{"compound": "amorphous InGaO_x (In/Ga = 1/1)", "system": "O atom (neighbours Ga at 1.82 Å (which has 4 O), Ga at 1.86 Å (4 O), In at 2.15 Å (6 O)), quenched, defect-free, sample ID 5, 1 eV broadening applied, energy calibrant: measured ZnO peak", "method": "r2SCAN with half a core hole", "remark": "such values missed their lab check; a learned potential made the glass", "oxygen K-edge XAS onset (0.25 Mb cross-section threshold) [eV]": 532.50, "O K-edge XAS centroid (528–548 eV) [eV]": 539.26, "O K-edge XAS peak position (1st of 2 peaks) [eV]": 536.4, "O K-edge XAS peak position (peak 2 of 2) [eV]": 540.2}
{"compound": "amorphous In-Ga-Zn oxide (In:Ga:Zn = 1:4:1)", "system": "O atom (neighbours Ga at 1.86 Å (which has 4 O), Ga at 1.87 Å (4 O), In at 2.18 Å (5 O)), defect-free, quenched sample 3, 1 eV broadening, energy scale calibrated to ZnO's measured peak", "method": "r2SCAN with a full core hole", "remark": "such values missed their lab check; a learned potential made the glass", "oxygen K-edge XAS onset (0.25 Mb cross-section threshold) [eV]": 532.83, "O K-edge XAS centroid (528–548 eV) [eV]": 538.70, "O K-edge XAS peak position (1st of 4 peaks) [eV]": 534.4, "O K-edge XAS peak position (peak 2 of 4) [eV]": 536.3, "energy of the 3rd of 4 absorption maxima at the oxygen K edge [eV]": 538.3, "O K-edge XAS peak position (4th of 4 peaks) [eV]": 546.0}
{"compound": "amorphous GaZnO_x (Ga/Zn = 1/1)", "system": "O atom (neighbours Ga at 1.86 Å (which has 4 O), Ga at 1.86 Å (5 O), Zn at 2.21 Å (4 O), Zn at 2.27 Å (5 O); 2.61 Å from the defect) at an O vacancy (charge +2; the missing O was bonded to 2 Ga and 1 Zn; nearest metals Zn at 1.5 Å, Ga at 2.1 Å, Ga at 2.9 Å, Zn at 3.1 Å and Ga at 3.3 Å), smeared by 1 eV, energy axis anchored to the peak position measured for ZnO", "method": "r2SCAN with a full core hole", "remark": "such values missed their lab check; a learned potential made the glass; includes a lasting rearrangement of the glass", "oxygen K-edge XAS onset (0.25 Mb cross-section threshold) [eV]": 532.37, "O K-edge XAS centroid (528–548 eV) [eV]": 538.64, "O K-edge XAS peak position (1st of 3 peaks) [eV]": 535.1, "O K-edge XAS peak position (peak 2 of 3) [eV]": 540.5, "energy of the 3rd of 3 absorption maxima at the oxygen K edge [eV]": 543.8}
{"compound": "amorphous GaZnO_x (Ga/Zn = 2/1)", "system": "O atom (neighbours Ga at 1.83 Å (which has 4 O), Ga at 1.87 Å (4 O), Ga at 2.04 Å (5 O)), quenched, defect-free, sample ID 1, 1 eV broadening applied, energy calibrant: measured ZnO peak", "method": "r2SCAN with a full core hole", "remark": "such values missed their lab check; a learned potential made the glass", "oxygen K-edge XAS onset (0.25 Mb cross-section threshold) [eV]": 532.32, "O K-edge XAS centroid (528–548 eV) [eV]": 539.12, "O K-edge XAS peak position (1st of 2 peaks) [eV]": 534.2, "O K-edge XAS peak position (peak 2 of 2) [eV]": 538.0}
{"compound": "a-Ga2O3", "system": "O atom (neighbours Ga at 1.87 Å (which has 4 O), Ga at 1.93 Å (4 O), Ga at 1.94 Å (5 O)), quenched, defect-free, sample ID 6, 1 eV broadening applied, energy calibrant: measured ZnO peak", "method": "r2SCAN with a full core hole", "remark": "such values missed their lab check; a learned potential made the glass", "oxygen K-edge XAS onset (0.25 Mb cross-section threshold) [eV]": 533.03, "O K-edge XAS centroid (528–548 eV) [eV]": 538.75, "O K-edge XAS peak position (1st of 2 peaks) [eV]": 534.7, "O K-edge XAS peak position (peak 2 of 2) [eV]": 538.1}
{"compound": "In-Ga-Zn oxide (amorphous, 2:1:3 metal atomic ratio)", "system": "O atom (neighbours Zn at 1.90 Å (which has 4 O), Zn at 1.93 Å (4 O), In at 2.11 Å (6 O)), quenched, defect-free, sample ID 4, 1 eV broadening applied, energy calibrant: measured ZnO peak", "method": "r2SCAN with a full core hole", "remark": "such values missed their lab check; a learned potential made the glass", "oxygen K-edge XAS onset (0.25 Mb cross-section threshold) [eV]": 531.85, "O K-edge XAS centroid (528–548 eV) [eV]": 538.35, "O K-edge XAS peak position (1st of 3 peaks) [eV]": 533.9, "O K-edge XAS peak position (peak 2 of 3) [eV]": 537.0, "energy of the 3rd of 3 absorption maxima at the oxygen K edge [eV]": 545.6}
{"compound": "amorphous InGaO_x (In/Ga = 2/1)", "system": "O atom (neighbours Ga at 1.85 Å (which has 4 O), In at 2.07 Å (6 O), In at 2.18 Å (6 O), In at 2.39 Å (6 O)), quenched, defect-free, sample ID 7, 1 eV broadening applied, energy calibrant: measured ZnO peak", "method": "LAK with a full core hole on r2SCAN geometries", "remark": "such values missed their lab check; a learned potential made the glass", "oxygen K-edge XAS onset (0.25 Mb cross-section threshold) [eV]": 532.38, "O K-edge XAS centroid (528–548 eV) [eV]": 538.76, "O K-edge XAS peak position (1st of 3 peaks) [eV]": 534.2, "O K-edge XAS peak position (peak 2 of 3) [eV]": 539.0, "energy of the 3rd of 3 absorption maxima at the oxygen K edge [eV]": 546.6}
{"compound": "In-Ga-Zn oxide (amorphous, 3:1:1 metal atomic ratio)", "system": "O atom (neighbours Ga at 1.88 Å (which has 4 O), Zn at 2.14 Å (4 O), In at 2.14 Å (5 O), In at 2.18 Å (6 O); 2.6 Å from the defect) at an O vacancy (charge 0; the missing O was bonded to 2 In and 2 Zn; nearest metals Zn at 1.4 Å, Zn at 1.5 Å, In at 2.4 Å, In at 2.6 Å and Zn at 3.6 Å), smeared by 1 eV, energy axis anchored to the peak position measured for ZnO", "method": "r2SCAN with a full core hole", "remark": "such values missed their lab check; a learned potential made the glass", "oxygen K-edge XAS onset (0.25 Mb cross-section threshold) [eV]": 532.22, "O K-edge XAS centroid (528–548 eV) [eV]": 538.27, "O K-edge XAS peak position (1st of 2 peaks) [eV]": 534.7, "O K-edge XAS peak position (peak 2 of 2) [eV]": 538.4}
{"compound": "amorphous InGaZnO4 of low density (5.24 g/cm³)", "system": "O atom (of a hydroxyl; neighbours Ga at 1.86 Å (which has 4 O), Ga at 1.93 Å (4 O); H at 0.997 Å; 1.0 Å from the defect) at interstitial H (charge +1; as a hydroxyl; nearest metals Ga at 2.4 Å, Ga at 2.5 Å, Zn at 2.9 Å, Zn at 3.1 Å and Ga at 3.2 Å), 1 eV broadening, energy scale calibrated to ZnO's measured peak", "method": "r2SCAN with a full core hole", "remark": "such values missed their lab check; a learned potential made the glass", "oxygen K-edge XAS onset (0.25 Mb cross-section threshold) [eV]": 534.30, "O K-edge XAS centroid (528–548 eV) [eV]": 539.78, "O K-edge XAS peak position (1st of 2 peaks) [eV]": 538.7, "O K-edge XAS peak position (peak 2 of 2) [eV]": 544.7}
{"compound": "In-Ga-Zn oxide (amorphous, 5:1:6 metal atomic ratio)", "system": "O atom (neighbours Zn at 2.01 Å (which has 5 O), Zn at 2.02 Å (4 O), Zn at 2.12 Å (4 O), In at 2.21 Å (5 O)), quenched, defect-free, sample ID 7, 1 eV broadening applied, energy calibrant: measured ZnO peak", "method": "r2SCAN with a full core hole", "remark": "such values missed their lab check; a learned potential made the glass", "oxygen K-edge XAS onset (0.25 Mb cross-section threshold) [eV]": 531.49, "O K-edge XAS centroid (528–548 eV) [eV]": 538.32, "O K-edge XAS peak position (1st of 2 peaks) [eV]": 533.8, "O K-edge XAS peak position (peak 2 of 2) [eV]": 536.2}
{"compound": "amorphous GaZnO_x (Ga/Zn = 5/1)", "system": "O atom (neighbours Ga at 1.85 Å (which has 4 O), Ga at 1.87 Å (5 O), Zn at 2.08 Å (4 O)), quenched, defect-free, sample ID 2, 1 eV broadening applied, energy calibrant: measured ZnO peak", "method": "LAK with a full core hole on r2SCAN geometries", "remark": "such values missed their lab check; a learned potential made the glass", "oxygen K-edge XAS onset (0.25 Mb cross-section threshold) [eV]": 532.66, "O K-edge XAS centroid (528–548 eV) [eV]": 538.40, "O K-edge XAS peak position (1st of 2 peaks) [eV]": 534.3, "O K-edge XAS peak position (peak 2 of 2) [eV]": 537.5}
{"compound": "amorphous GaZnO_x (Ga/Zn = 1/2)", "system": "O atom (neighbours Zn at 1.86 Å (which has 3 O), Zn at 1.95 Å (4 O), Zn at 1.96 Å (4 O), Zn at 2.08 Å (4 O)), quenched, defect-free, sample ID 6, 1 eV broadening applied, energy calibrant: measured ZnO peak", "method": "LAK with a full core hole on r2SCAN geometries", "remark": "such values missed their lab check; a learned potential made the glass", "oxygen K-edge XAS onset (0.25 Mb cross-section threshold) [eV]": 532.03, "O K-edge XAS centroid (528–548 eV) [eV]": 538.60, "O K-edge XAS peak position (1st of 3 peaks) [eV]": 535.2, "O K-edge XAS peak position (peak 2 of 3) [eV]": 541.5, "energy of the 3rd of 3 absorption maxima at the oxygen K edge [eV]": 544.7}
{"compound": "amorphous GaZnO_x (Ga/Zn = 1/5)", "system": "mean spectrum of 8 random O atoms, quenched, defect-free, sample ID 1, 1 eV broadening applied, energy calibrant: measured ZnO peak", "method": "LAK with a full core hole on r2SCAN geometries", "remark": "such values missed their lab check; a learned potential made the glass", "oxygen K-edge XAS onset (0.25 Mb cross-section threshold) [eV]": 532.34, "O K-edge XAS centroid (528–548 eV) [eV]": 538.57, "oxygen K-shell absorption peak energy E_p (only peak) [eV]": 535.5}
{"compound": "In-Ga-Zn oxide (amorphous, 3:1:2 metal atomic ratio)", "system": "O atom (neighbours In at 2.11 Å (which has 6 O), In at 2.14 Å (6 O), In at 2.18 Å (6 O), In at 2.43 Å (7 O), Zn at 2.49 Å (5 O)), quenched, defect-free, sample ID 6, 1 eV broadening applied, energy calibrant: measured ZnO peak", "method": "LAK with a full core hole on r2SCAN geometries", "remark": "such values missed their lab check; a learned potential made the glass", "oxygen K-edge XAS onset (0.25 Mb cross-section threshold) [eV]": 531.76, "O K-edge XAS centroid (528–548 eV) [eV]": 538.46, "O K-edge XAS peak position (1st of 3 peaks) [eV]": 533.2, "O K-edge XAS peak position (peak 2 of 3) [eV]": 538.9, "energy of the 3rd of 3 absorption maxima at the oxygen K edge [eV]": 543.5}
{"compound": "amorphous InZnO_x (In/Zn = 1/2)", "system": "O atom (neighbours Zn at 1.96 Å (which has 4 O), Zn at 2.01 Å (4 O), Zn at 2.02 Å (4 O), In at 2.13 Å (5 O)), quenched, defect-free, sample ID 6, 1 eV broadening applied, energy calibrant: measured ZnO peak", "method": "LAK with a full core hole on r2SCAN geometries", "remark": "such values missed their lab check; a learned potential made the glass", "oxygen K-edge XAS onset (0.25 Mb cross-section threshold) [eV]": 532.13, "O K-edge XAS centroid (528–548 eV) [eV]": 538.36, "O K-edge XAS peak position (1st of 2 peaks) [eV]": 534.0, "O K-edge XAS peak position (peak 2 of 2) [eV]": 539.1}
{"compound": "In-Ga-Zn oxide (amorphous, 2:3:1 metal atomic ratio)", "system": "O atom (neighbours Zn at 2.03 Å (which has 5 O), In at 2.11 Å (6 O), In at 2.12 Å (5 O), In at 2.34 Å (6 O)), quenched, defect-free, sample ID 7, 1 eV broadening applied, energy calibrant: measured ZnO peak", "method": "LAK with a full core hole on r2SCAN geometries", "remark": "such values missed their lab check; a learned potential made the glass", "oxygen K-edge XAS onset (0.25 Mb cross-section threshold) [eV]": 531.57, "O K-edge XAS centroid (528–548 eV) [eV]": 538.22, "O K-edge XAS peak position (1st of 3 peaks) [eV]": 533.1, "O K-edge XAS peak position (peak 2 of 3) [eV]": 538.3, "energy of the 3rd of 3 absorption maxima at the oxygen K edge [eV]": 545.1}